Calculated properties

crystal, case, theory, remark, minimum principal value of the onsite force-constant tensor Φ_ii of the platinum atom [eV/Å²], Pt self-force constant in the principal direction of intermediate stiffness [eV/Å²], Pt self-force constant along the stiffest principal axis [eV/Å²]
cubic gallium(III) arsenide, "platinum replacing gallium (Pt_Ga), in the q = +1 charge state", r²SCAN, "rough, as its electronic state depends on the k-points; rough, as its distortion may be an artifact of one k-point; sensitive to a small gap between the defect's levels", 10.3, 11.9, 13.3